DFT results

| Compound | Space group | Case | Theory | Remark | Result |
|---|---|---|---|---|---|
| BaMgGe | P4/nmm, tetragonal | r2SCAN-relaxed structure | r2SCAN meta-GGA | its Fermi surface is small, so slight doping could change this greatly | product of bulk resistivity and electron mean free path for current along a, with constant mean free path 135 ×10⁻¹⁶ Ω m²; ρ₀λ product along c (constant mean free path approximation) 306 ×10⁻¹⁶ Ω m²; ρ×λ figure of merit (constant mean free path, from the isotropic average of the conductivity tensor) 166 ×10⁻¹⁶ Ω m² |
| Mg3Co2Ga7 | C2/c, monoclinic | after r2SCAN structural relaxation, unit cell with a < c < b | r2SCAN+SOC | - | ρ×λ figure of merit (constant mean free path, from the isotropic average of the conductivity tensor) 20.9 ×10⁻¹⁶ Ω m² |
| FeSi-type PdAl | - | - | GGA-PBEsol | not checked against measurements | resistivity–mean free path product, constant-λ approximation 18.8 ×10⁻¹⁶ Ω m² |
| TaNiB | Cmcm, orthorhombic | r2SCAN-relaxed structure, c < a < b | LAK | - | product of bulk resistivity and electron mean free path for current along a, with constant mean free path 11.4 ×10⁻¹⁶ Ω m²; b-axis ρ₀λ figure of merit in the constant-mean-free-path approximation 48.2 ×10⁻¹⁶ Ω m²; ρ₀λ product along c (constant mean free path approximation) 14.8 ×10⁻¹⁶ Ω m²; ρ×λ figure of merit (constant mean free path, from the isotropic average of the conductivity tensor) 17.0 ×10⁻¹⁶ Ω m² |
| Li2AuIn | F-43m, cubic | - | GGA-PBEsol | not checked against measurements | resistivity–mean free path product, constant-λ approximation 9.69 ×10⁻¹⁶ Ω m² |
| La4RuCd | F-43m, cubic | r2SCAN-relaxed structure | GGA-PBEsol | - | resistivity–mean free path product, constant-λ approximation 42.2 ×10⁻¹⁶ Ω m² |
| Pd5TlAs | P4/mmm, tetragonal | r2SCAN-relaxed structure | GGA-PBEsol | - | product of bulk resistivity and electron mean free path for current along a, with constant mean free path 41.6 ×10⁻¹⁶ Ω m²; ρ₀λ product along c (constant mean free path approximation) 25.9 ×10⁻¹⁶ Ω m²; ρ×λ figure of merit (constant mean free path, from the isotropic average of the conductivity tensor) 34.6 ×10⁻¹⁶ Ω m² |
| C14 MoBe2 | P6_3/mmc, hexagonal | r2SCAN-relaxed structure | HSE06 hybrid DFT | - | product of bulk resistivity and electron mean free path for current along a, with constant mean free path 19.5 ×10⁻¹⁶ Ω m²; ρ₀λ product along c (constant mean free path approximation) 12.3 ×10⁻¹⁶ Ω m²; ρ×λ figure of merit (constant mean free path, from the isotropic average of the conductivity tensor) 16.3 ×10⁻¹⁶ Ω m² |
| CrB-type NbB | - | - | HSE06 hybrid DFT | not checked against measurements | product of bulk resistivity and electron mean free path for current along a, with constant mean free path 19.6 ×10⁻¹⁶ Ω m²; b-axis ρ₀λ figure of merit in the constant-mean-free-path approximation 13.2 ×10⁻¹⁶ Ω m²; ρ₀λ product along c (constant mean free path approximation) 12.7 ×10⁻¹⁶ Ω m²; orientation-averaged ρ₀λ figure of merit in the constant-mean-free-path approximation 14.6 ×10⁻¹⁶ Ω m² |
| triclinic IrTe2 | - | crystal structure from r²SCAN, cell edges a, b, c in order of increasing length | LAK | without dispersion, so weakly bound layers or chains may lie too far apart | ρ×λ figure of merit (constant mean free path, from the isotropic average of the conductivity tensor) 29.2 ×10⁻¹⁶ Ω m² |
| YPt2Si2 | I4/mmm | r2SCAN structure | r2SCAN+SOC | - | product of bulk resistivity and electron mean free path for current along a, with constant mean free path 13.5 ×10⁻¹⁶ Ω m²; ρ₀λ product along c (constant mean free path approximation) 10.1 ×10⁻¹⁶ Ω m²; ρ×λ figure of merit (constant mean free path, from the isotropic average of the conductivity tensor) 12.1 ×10⁻¹⁶ Ω m² |
| CsCl-type LaMg | - | r2SCAN-relaxed structure | LAK | - | resistivity–mean free path product, constant-λ approximation 16.1 ×10⁻¹⁶ Ω m² |
| ScCu4In | F-43m | r2SCAN structure | HSE06 hybrid DFT | - | resistivity–mean free path product, constant-λ approximation 149 ×10⁻¹⁶ Ω m² |
| SrTl2 | P6_3/mmc, hexagonal | r2SCAN-relaxed structure | HSE06 hybrid DFT | - | product of bulk resistivity and electron mean free path for current along a, with constant mean free path 44.2 ×10⁻¹⁶ Ω m²; ρ₀λ product along c (constant mean free path approximation) 47.3 ×10⁻¹⁶ Ω m²; ρ×λ figure of merit (constant mean free path, from the isotropic average of the conductivity tensor) 45.2 ×10⁻¹⁶ Ω m² |
| Cs7O | P-6m2 | r2SCAN structure | HSE06 hybrid DFT | - | product of bulk resistivity and electron mean free path for current along a, with constant mean free path 65.0 ×10⁻¹⁶ Ω m²; ρ₀λ product along c (constant mean free path approximation) 65.6 ×10⁻¹⁶ Ω m²; ρ×λ figure of merit (constant mean free path, from the isotropic average of the conductivity tensor) 65.2 ×10⁻¹⁶ Ω m² |
| La3Pt4 | R-3, rhombohedral | r2SCAN-relaxed structure | HSE06 hybrid DFT | - | product of bulk resistivity and electron mean free path for current along a, with constant mean free path 37.4 ×10⁻¹⁶ Ω m²; ρ₀λ product along c (constant mean free path approximation) 19.6 ×10⁻¹⁶ Ω m²; ρ×λ figure of merit (constant mean free path, from the isotropic average of the conductivity tensor) 28.7 ×10⁻¹⁶ Ω m² |
| PtBi2 | Pbca | r2SCAN structure, axes a < b < c | LAK | without dispersion, so weakly bound layers or chains may lie too far apart | product of bulk resistivity and electron mean free path for current along a, with constant mean free path 47.3 ×10⁻¹⁶ Ω m²; b-axis ρ₀λ figure of merit in the constant-mean-free-path approximation 43.9 ×10⁻¹⁶ Ω m²; ρ₀λ product along c (constant mean free path approximation) 41.9 ×10⁻¹⁶ Ω m²; ρ×λ figure of merit (constant mean free path, from the isotropic average of the conductivity tensor) 44.3 ×10⁻¹⁶ Ω m² |
| SrNi12B6 | R-3m, rhombohedral | r2SCAN-relaxed structure | r2SCAN meta-GGA | - | product of bulk resistivity and electron mean free path for current along a, with constant mean free path 14.3 ×10⁻¹⁶ Ω m²; ρ₀λ product along c (constant mean free path approximation) 14.1 ×10⁻¹⁶ Ω m²; ρ×λ figure of merit (constant mean free path, from the isotropic average of the conductivity tensor) 14.2 ×10⁻¹⁶ Ω m² |
| Lu7Te | Cmcm, orthorhombic | crystal structure from r²SCAN, cell edges a, b, c in order of increasing length | HSE06 hybrid DFT | a lower, magnetic state may exist | product of bulk resistivity and electron mean free path for current along a, with constant mean free path 11.8 ×10⁻¹⁶ Ω m²; b-axis ρ₀λ figure of merit in the constant-mean-free-path approximation 72.7 ×10⁻¹⁶ Ω m²; ρ₀λ product along c (constant mean free path approximation) 81.1 ×10⁻¹⁶ Ω m²; ρ×λ figure of merit (constant mean free path, from the isotropic average of the conductivity tensor) 27.0 ×10⁻¹⁶ Ω m² |
| NbRh | Pmma, orthorhombic | - | r2SCAN meta-GGA | not checked against measurements; the lattice has imaginary phonons at 295 K in one or more functionals | product of bulk resistivity and electron mean free path for current along a, with constant mean free path 11.6 ×10⁻¹⁶ Ω m²; b-axis ρ₀λ figure of merit in the constant-mean-free-path approximation 6.64 ×10⁻¹⁶ Ω m²; ρ₀λ product along c (constant mean free path approximation) 7.56 ×10⁻¹⁶ Ω m²; orientation-averaged ρ₀λ figure of merit in the constant-mean-free-path approximation 8.13 ×10⁻¹⁶ Ω m² |
| CsCl-type MgRh | Pm-3m, cubic | r2SCAN-relaxed structure | LAK | - | resistivity–mean free path product, constant-λ approximation 7.73 ×10⁻¹⁶ Ω m² |
| Sr2Pd | Pnma, orthorhombic | relaxed using the r2SCAN functional, b the shortest axis and c the longest | r2SCAN meta-GGA | - | product of bulk resistivity and electron mean free path for current along a, with constant mean free path 42.8 ×10⁻¹⁶ Ω m²; b-axis ρ₀λ figure of merit in the constant-mean-free-path approximation 49.1 ×10⁻¹⁶ Ω m²; ρ₀λ product along c (constant mean free path approximation) 36.9 ×10⁻¹⁶ Ω m²; ρ×λ figure of merit (constant mean free path, from the isotropic average of the conductivity tensor) 42.4 ×10⁻¹⁶ Ω m² |
| La7Ni16 | I-42m, tetragonal | r2SCAN-relaxed structure | r2SCAN meta-GGA | - | product of bulk resistivity and electron mean free path for current along a, with constant mean free path 33.4 ×10⁻¹⁶ Ω m²; ρ₀λ product along c (constant mean free path approximation) 30.3 ×10⁻¹⁶ Ω m²; ρ×λ figure of merit (constant mean free path, from the isotropic average of the conductivity tensor) 32.3 ×10⁻¹⁶ Ω m² |
| LiTl | Pm-3m | r2SCAN structure | HSE06 hybrid DFT | - | resistivity–mean free path product, constant-λ approximation 8.73 ×10⁻¹⁶ Ω m² |